First-principles data

Q: What does r²SCAN+rVV10 on r²SCAN geometries give for one impact of a neutral 50 eV Ar atom on β-Si₃N₄(0001) (clean, reconstructed surface) (incident at 75° from the normal, on a line that passes 0.98 Å from N at the top and 1.38 Å from Si 0.6 Å below the top, slab at 0 K, at the moment of the greatest force on the projectile) (remark: not checked against measurements; one trajectory, not a mean)?
A: The potential energy U, with U = 0 for the slab at rest and the projectile infinitely far away is 8.63 eV.

Task: estimate the RPBE on r²SCAN geometries result for one impact of a neutral 25 eV Ar atom on Si(100)-(2×1), with one Cl on each dimer atom, after 3.4 exchanges per nm² of Cl for F (incident along the normal, aimed at a point 0.1 Å from the highest Si atom, on a line that passes 0.58 Å from F 1.5 Å above the top and 0.10 Å from Si at the top, slab at 0 K, at the moment of the greatest force on the projectile) (remark: not checked against measurements; one trajectory, not a mean).
Answer: potential energy U, with U = 0 for the slab at rest and the projectile infinitely far away 9.14 eV